Crystal; Space group; Case; Functional; Remark; Result
amorphous ZrO2 sandwiched between TiN(001) electrodes with 5.2 additional O atoms/nm²; -; "O atom (bonded to 1 H at 0.98 Å, 1 Ti at 2.18 Å and 2 Zr at 2.32 to 2.50 Å; bonded to the added H; 2.0 Å into the amorphous ZrO2 from the electrode's outer plane) at interstitial H (2.0 Å into the amorphous ZrO2 from the electrode's outer plane) in a stack"; r²SCAN ΔSCF; "atoms' shifts narrowly missed their lab check; one small model of the interface; the shift's zero is unsure by a few tenths of an eV"; O 1s core-level shift relative to the mean binding energy 3 to 5.5 Å from the metal in defect-free amorphous ZrO2 1.78 eV
BN; F-43m; Mg on B's site, charge 0, spin 1/2, about C3v symmetry, nucleus: N with 3 B at 1.50 to 1.51 Å and 1 Mg at 1.82 Å, 3.02 Å from the atom with the most spin, mean of 3 alike; r²SCAN on HSE06 geometries; -; "e²Qq/h (¹⁴N) -3.27 MHz; Voronoi atomic spin population ρ 0.032 electrons"